Computed values

| formula | space group | case | method | remark | result |
|---|---|---|---|---|---|
| amorphous SiO2 with 4.1 OH per nm² | - | band of the symmetric Si-C stretch of CH3 bonded to Si (mixed with the symmetric Si-O stretch of O bonded to two Si; motion of the slab's own bonds; one mode per cell) at the reacting site after the step O-H* + SiMe3(OEt) → O-SiMe3* + EtOH, 1.5 nm² cell | r2SCAN+rVV10 | such values missed their lab check in r2SCAN+rVV10; one small patch, and a learned potential made the glass; the product may have lower forms; less sure, as it couples to atoms that were held | harmonic wavenumber 599 cm⁻¹; harmonic band position after H → D exchange 547 cm⁻¹ |
| AlP (F-43m) at 6.25% Zn occupancy of the Al site (1.5×10²¹ Zn atoms per cm³) | - | periodically repeated neutral dopants, lattice constants fixed at the undoped r2SCAN values, no SOC | r²SCAN | not checked against measurements | doping-induced valence band edge shift (aligned at the host cores) 0.190 eV; unfolded weight at the valence band edge Ev 89 %; proportion of the VBM wavefunction residing on Zn 5.3 %; conduction-band shift ΔEc relative to the undoped crystal, aligned at the host cores 0.133 eV; unfolded weight at the conduction band edge Ec 98 %; proportion of the CBM wavefunction residing on Zn 2.7 % |
| β-gallium oxide | - | Li_Ga–Zr_Ga complex, charge 0, spin 1/2, on the Ga site with 4 O at a mean 1.84 Å and the Ga site with 6 O at a mean 2.00 Å, about C1 symmetry, nucleus: Li with 4 O at 1.86 to 1.94 Å, part of the defect, 1.94 Å from the atom with the most spin | PBEsol on HSE06 geometries | - | isotropic hyperfine constant a(⁷Li) -2.22 MHz; lithium-7 axial hyperfine parameter (A∥ − a_iso)/2 2.09 MHz; ⁷Li quadrupolar coupling constant CQ -0.11 MHz; Voronoi spin population of the atom -0.003 electrons |
| hydroxylated wurtzite ZnO(0001) surface with 5.6 OH per nm² in bridge sites | - | adsorbed product of the step O-InMe(dmp)* + H2O → O-In(OH)(dmp)* + CH4 (earlier: InMe2(dmp) binds at O-H and loses Me as CH4; dmp = 3-dimethylaminopropyl), adsorbed at a surface density of 0.92 × 10¹⁴ per cm² | r2SCAN on r2SCAN+rVV10 geometries | the slab has an unscreened polarization field; the product may have lower forms | change in vacuum level on adsorption (after minus before) 0.71 eV |
| β-Si3N4(0001) with 6.0 NH2 and 6.0 NH per nm² | - | band of the torsion of NH2 bonded to Hf (mixed with the wag of NH2 bonded to Hf; one mode per cell) at the reacting site before the step N-HfCl(NH2)2* + NH3 → N-Hf(NH2)3* + HCl (earlier: HfCl4 binds at N-H and loses Cl as HCl, then NH3 replaces the grafted group's Cl with NH2, releasing HCl (twice)), 1.5 nm² cell | PBEsol | not checked against measurements; less sure, as it couples to atoms that were held; rough, from few k-points | IR intensity per cell summed over both in-plane directions 6.4 km/mol |
| decomposition of AlCl3* to AlCl2* + Cl* over aluminum-terminated Al3Ti(110) with preadsorbed titanium (17.9 atoms/nm²) | - | 1.4 nm² surface supercell | r2SCAN+rVV10//rev-vdW-DF2 | the same calculation in rev-vdW-DF2 missed its lab check on clean surfaces' barriers; the surface itself rearranges; may include the slab's own magnetism; the program warned about an electronic state; an adsorbed state may be short-lived; it may split as it lands | activation energy from the adsorbed reactant 0.13 eV |
| a-In-Ga-Sn-O (In:Ga:Sn = 4:1:1) containing an H_i defect | - | structure 2, 155 atoms per cell | HSE06 + transition-state theory with r2SCAN prefactors | a learned potential made the glass; the activation energy is too high, to judge by measurements on In-Ga-Zn oxides | activation energy for defect diffusion (charge +1, 100–400 °C) 1.12 eV; log10 of the diffusion pre-exponential factor D0 in cm²/s, charge state +1, 100 to 400 °C -2.1 |
| HCl-mediated Ti–O bond scission in the TiO2 model cluster Ti(OH)2F-OTi(OH)3 in water | - | 1 M preassembled etchant plus 3 more explicit water molecules, initial binding of the incoming ligand at the metal, not the lowest channel identified | LC-ωPBE-D3(BJ)/SMD//B3LYP-D4 | this method missed its lab check; the metal has fewer neighbors than in many solids, so may react far more easily than its film; the metal may hold too few waters; ωB97M-V's barriers on metals are below measured ones; forms with a further bridge, which can be much lower, were left out | Gibbs free energy of activation ΔG‡ at 25 °C for the greatest climb from the reactants or any previously reached minimum 40.3 kJ/mol |
| NH3 (one molecule) on free-standing 1H-MoS2 monolayer with a V_MoS6 defect | - | - | r2SCAN+rVV10 | r2SCAN+rVV10 missed its lab check on the few such cases measured; the empty opening is metastable; one such state, which may not be the lowest | ΔE_chem vs free gas -1.45 eV |
| the reaction Si3H8* → SiH3SiH2* + SiH3* on Ni-terminated δ-Ni2Si(100) (axes b < a < c) precovered with 2.9 CH2CHCH2 per nm² | - | 1.05 nm² cell | rev-vdW-DF2 | this method missed its lab check on clean surfaces' barriers; the layer rearranges into a higher form than its reference, and a lower one may exist; an adsorbate has partly split; it may split as it lands | activation energy from the adsorbed reactant 0.67 eV |
| h-BN | P63/mmc | B on N's site, at the measured lattice, charge -1, spin 1/2, about C3v symmetry | DD-PBE0 on HSE06 geometries | - | combined contribution of all boron atoms to the net spin magnetisation 0.84 electrons; combined contribution of all nitrogen atoms to the net spin magnetisation 0.16 electrons |
| Cu substituting for Ni at the Σ3 (111)[1-10] symmetric tilt grain boundary in fluorite NiSi2 | - | most stable site, one solute atom per 0.88 nm² | r²SCAN | - | d_min(Cu-Si) at the Cu solute 2.34 Å; Bader charge of the Cu solute -0.62 e; Voronoi volume of the Cu solute 13.8 Å³ |
| elementary step Ir(CH2CHCH2)3* → Ir(CH2CHCH2)2(CH2CCH2)* + H* on NH-covered Ir(211) with 7.7 preadsorbed NH per nm² | - | 1.82 nm² surface supercell | harmonic transition-state theory on r2SCAN+rVV10//rev-vdW-DF2 | the same calculation in rev-vdW-DF2 missed its lab check on clean surfaces' barriers; may be too fast, as any rise to the separated fragments isn't counted | log10 of the forward rate coefficient in s⁻¹ at 200 °C 6.1; log10 of the forward rate coefficient in s⁻¹ at 300 °C 7.2; log10 of the forward rate coefficient in s⁻¹ at 400 °C 8.1; log10 of the reactive sticking coefficient at 300 °C, neglecting site blocking by the layer 0.0 |
| OH/4H-SiC(0001) (1 ML, Si on-top sites) | - | band of the Si-C stretch of CH3 bonded to Si (mixed with the rock of CH3 bonded to Si; 2 modes per cell) at the reacting site after the step O-H* + SiMe3(NMe2) → O-SiMe3* + HNMe2, 1.0 nm² supercell | PBEsol | not checked against measurements; an idealized termination; the product may have lower forms; rough, from few k-points | IR intensity per cell summed over both in-plane directions 2.5 km/mol |
| amorphous InGaZnO4 (cooled at 3 K/ps) | - | Zn atom (neighbours O at 1.88, 1.96 and 1.97 Å; nearest metal Zn at 2.87 Å; 2.32 Å from the defect) at an O vacancy with one H 4.1 Å away (charge 0; as H on metal; the missing O was bonded to 1 In, 1 Ga and 1 Zn; the metals nearest to the vacant site are In at 2.2 Å, Zn at 2.3 Å, In at 2.5 Å, Zn at 2.5 Å and Zn at 3.2 Å) | HSE06 on r2SCAN geometries | not checked against measurements; a learned potential made the glass; the structure isn't a minimum in HSE06; it may ionize in a larger cell; the isotropic part lacks core polarization; this form is never the stable one in HSE06 | Fermi contact term a_iso for ⁶⁷Zn 46.9 MHz; principal ⁶⁷Zn HFCC (smallest in magnitude) 44.5 MHz; principal ⁶⁷Zn hyperfine coupling constant of intermediate magnitude 44.8 MHz; ⁶⁷Zn hyperfine coupling Azz (largest-magnitude principal value) 51.4 MHz |
| Ga diffusion along the coincidence interface between Cu (111) and the (0001) face of β-Si3N4 | - | commensurate 9:1 interface supercell, rotated 0°, Si3N4 strained -0.3%/-0.3% | RPBE | the same calculation in r2SCAN missed its lab check; an idealized interface | [-101] diffusion activation energy, migration plus any defect formation 1.49 eV; [1-21] diffusion activation energy, migration plus any defect formation 1.49 eV; change in diffusion activation energy from bulk to boundary (direction of lowest activation energy) -0.13 eV; Ea,gb(min) − Ea,bulk + ΔE_seg -0.28 eV |
| AuAl2 | Fm-3m | Os on Al's site, rich limits set by the pure elements or spontaneous vacancies, ignoring other compounds | optB86b-vdW on r2SCAN geometries | not checked against measurements | Os impurity formation energy in the Au-rich limit, referenced to bulk Os 2.35 eV; Os impurity formation energy in the Al-rich limit, referenced to bulk Os 3.01 eV |
| In-Zn-O in the amorphous phase (In:Zn at. ratio 1:1) | - | O atom (bonded to 2 In and 2 Zn; 3.58 Å from the defect) at interstitial H (charge -1; as H on metal; nearest metals Zn at 1.6 Å, In at 2.0 Å, Zn at 2.4 Å, Zn at 2.7 Å and Zn at 3.1 Å) | r²SCAN | not checked against measurements; a learned potential made the glass; usually not the lowest form at this charge; includes a lasting rearrangement of the glass; without the cell's charged background, about 0.2 eV higher per unit of positive charge; with the core hole its sign may differ | initial-state ΔBE(O 1s) vs. the O mean in the defect-free film 0.08 eV; initial-state contribution to the O 1s binding energy shift, referenced to the same atom with no defect present -0.05 eV |
| In-Ga-O in the amorphous phase (In:Ga at. ratio 2:1) | - | Ga atom (neighbours O at 1.83, 1.86 and 1.91 Å; H at 1.53 Å; nearest metal In at 3.01 Å; 1.53 Å from the defect) at an O vacancy holding two H (charge 0; as two H on metals; the missing O was bonded to 2 In and 2 Ga; nearest metals In at 1.9 Å, Ga at 2.1 Å, In at 2.1 Å, Ga at 2.9 Å and Ga at 3.4 Å) | LAK on r2SCAN geometries | such values missed their lab check; a learned potential made the glass; includes a lasting rearrangement of the glass | ⁷¹Ga NMR quadrupolar coupling parameter C_Q 23.5 MHz; asymmetry parameter of the nuclear quadrupole interaction 0.60 |
| alpha-Al2O3 | R-3c | Ta on Al's site, charge +1, spin 1/2, about C1 symmetry, nucleus: O with 3 Al at 1.84 to 2.01 Å and 1 Ta at 1.99 Å, 1.99 Å from the atom with the most spin | DD-PBE0 on HSE06 geometries | - | isotropic ¹⁷O hyperfine constant A_iso -0.84 MHz; ¹⁷O dipolar hyperfine coupling T (A∥ = a_iso + 2T) -7.85 MHz; oxygen-17 quadrupole coupling constant (QCC) 1.73 MHz; Voronoi spin population of the atom 0.068 electrons |
| trinickel silicide | Pm-3m | migration of the P interstitial, the diffusing phosphorus pushes a host nickel atom off its site and takes its place along the way | r2SCAN+rVV10 + harmonic transition-state theory on rescaled r2SCAN geometries and vibrations | not checked against measurements; the small cell strains the interstitial, raising its energy; the small cell strains the saddle, raising its energy; one saddle of the network is mostly a move of host atoms, with an assumed prefactor; one hop wasn't confirmed by a DFT saddle, so a barrier may be higher; most of the impurity would be trapped at vacancies, so a measured diffusivity would be lower | base-10 logarithm of the diffusivity D (m²/s) at 100 °C -14.7; base-10 logarithm of the diffusivity D (m²/s) at 400 °C -11.4; base-10 logarithm of the diffusivity D (m²/s) at 800 °C -9.9; Arrhenius activation energy Ea of diffusion at 400 °C 0.54 eV; log10 of the diffusion pre-exponential factor D0 (m²/s) at 400 °C -7.3 |
| the gas-phase protolysis BBr3 + CH3CH(CH3)OH → BBr2OCH(CH3)2 + HBr | - | - | transition-state theory with Eckart tunneling on r2SCAN-D4//ωB97X-D3(BJ) | the same calculation in ωB97M-V missed its lab check on rates | log₁₀ of the second-order rate constant (cm³ molecule⁻¹ s⁻¹) in the infinite-pressure limit at 100 °C -14.0; log₁₀ of the second-order rate constant (cm³ molecule⁻¹ s⁻¹) in the infinite-pressure limit at 200 °C -14.3; log₁₀ of the second-order rate constant (cm³ molecule⁻¹ s⁻¹) in the infinite-pressure limit at 300 °C -14.4; log₁₀ of the second-order rate constant (cm³ molecule⁻¹ s⁻¹) in the infinite-pressure limit at 400 °C -14.5 |
| hafnium silicate | I41/amd | B_Si–F_O complex, lowest-energy configuration for each charge state | HSE06 | the supercell may bias an open shell's anisotropy; not checked against measurements | (+1/0) charge transition level above the VBM at -1.5% hydrostatic volume change 0.334 eV; (+1/0) charge transition level above the VBM at +1.5% hydrostatic volume change 0.419 eV; defect level E(+1/0) − Ev, (001) biaxial strain of -2% 0.325 eV; defect level E(+1/0) − Ev, (001) biaxial strain of +2% 0.406 eV; thermodynamic transition level (+1/0) relative to the valence band maximum, uniaxial stress along [100] giving -1% strain, energetically preferred orientation 0.377 eV; thermodynamic transition level (+1/0) relative to the valence band maximum, uniaxial stress along [100] giving +1% strain, energetically preferred orientation 0.400 eV |
| divanadium nitride | P-31m | migration of the Ti interstitial | HSE06 on r2SCAN geometries | not checked against measurements; a lower path may be missing; a hybrid on so coarse a k-mesh is unreliable in a metal | 3D migration barrier 1.86 eV |
| p(2×2)-reconstructed Si(100) (initially bare, buckled dimers) after an uptake of 13.5 F atoms nm⁻² | - | one impact of a neutral 15 eV Ar atom, normal incidence, aimed 0.1 Å from the highest Si atom, on a line passing 1.30 Å from F 0.8 Å above the top and 1.50 Å from F 0.6 Å above the top, slab at 0 K, depth measured below the host's highest atom, negative above it | r2SCAN molecular dynamics | one trajectory, not a mean | shortest projectile–atom distance in the 1.3 fs snapshot 3.25 Å; shortest projectile–atom distance in the 8.9 fs snapshot 2.67 Å; shortest projectile–atom distance in the 16.6 fs snapshot 2.17 Å; shortest projectile–atom distance in the 26.3 fs snapshot 1.84 Å; shortest projectile–atom distance in the 30.1 fs snapshot 1.72 Å; shortest projectile–atom distance in the 52.3 fs snapshot 2.46 Å |
| ZrSSe/PtSe2 van der Waals bilayer in AbC AbC stacking, upper ZrSSe layer with Se facing PtSe2, S facing vacuum and Zr in between | - | stacking notation starts at the bottom, capitals mark anions, common in-plane lattice imposed on the layers | HSE06 on r2SCAN+rVV10 geometries | not checked against measurements | calculated Eg 0.98 eV |
| gallium antimonide | F-43m | fully relaxed (110)[001] shear deformation | PBEsol | - | true stress in shear at 21% strain 7.06 GPa; true stress in shear at 24.5% strain 7.60 GPa; true stress in shear at 26.8% strain 7.77 GPa; true stress in shear at 28% strain 7.76 GPa; true stress in shear at 29.8% strain 7.47 GPa |
| intermediate in the aqueous cleavage of the Si-F bond of Si(OH)3-F by acid hydrolysis with H3O⁺ | - | 4 further explicit waters, etchant at 1 mol/L, associative path; at this point: adduct | B3LYP-D4/C-PCM | - | length of the Si–F bond to the leaving group 1.699 Å |
| CH3CHI adsorbed on Rh(111) precovered with hexafluoroacetylacetonate at 1.3 per nm² | - | 1.57 nm² cell, hfac: hexafluoroacetylacetonate | rev-vdW-DF2 | - | net charge of the adsorbed species by Bader analysis 0.20 e; work-function difference between the surface with and without the adsorbate -0.49 eV; upper end of the adsorbate's harmonic vibrational spectrum 2973 cm⁻¹ |
| YAG garnet | - | Cr_i defect | HSE06 | a lower state may be missing; this method missed its lab check on levels | zero-phonon transition energy for hole capture by the q = +2 defect 3.19 eV; Franck–Condon relaxation energy on hole trapping by the +2 charge state 1.73 eV; avg. phonon energy (h⁺ capture at q = +2) 64 meV; Huang–Rhys factor S (lower bound, hole capture, q = +2) 26.9; classical barrier for nonradiative hole capture in charge state +2 0.31 eV; Eem (radiative h⁺ capture, initial charge +2) 1.46 eV |
| wurtzite gallium nitride | - | Fe_Ga–V_Ga complex, lowest-energy configuration for each charge state | r²SCAN | the spin is unsure; not checked against measurements | relaxation volume of the defect with charge -1, electron chemical potential at the VBM 1.9 Å³; charge-state -1 relaxation volume, Fermi level pinned to the conduction band edge -3.8 Å³; slope of defect formation energy vs. (001) biaxial tensile strain, charge state -1, Fermi level at VBM -1 meV/%; rate of change of the formation energy with uniaxial-stress tensile strain along [100], q = -1, Fermi energy at the valence band edge, lowest value over orientations -8 meV/%; maximum strain derivative of the defect formation energy over orientations, uniaxial tension along [100], charge state -1, Fermi level at the VBM 6 meV/% |
| pristine (110) surface of rutile SnO2 | - | ordered monolayer of the sulfonic acid C12H26O3S (R-SO3H → RSO3* + H*, R = dodecyl, H* on a surface anion), 3.11 molecules per square nanometre, with 2 in the computational cell | r2SCAN+rVV10 on rev-vdW-DF2 geometries | not checked against measurements; sensitive to the slab's thickness | reaction energy per molecule relative to the uncoated surface and gas-phase molecules (negative = favorable) -3.96 eV |